Within optB86b-vdW, the AbC BcA stacking configuration of the parallel PtSe2-on-SnS2 bilayer (stacking order: bottom → top, anions: uppercase, in-plane lattices: strained to match) (remark: not checked against measurements; sensitive to the choice of valence shells) is found to have a stacking energy relative to AbC AbC of 0.75 meV per unit cell and an interlayer separation measured between the facing planes of atoms of 2.923 Å.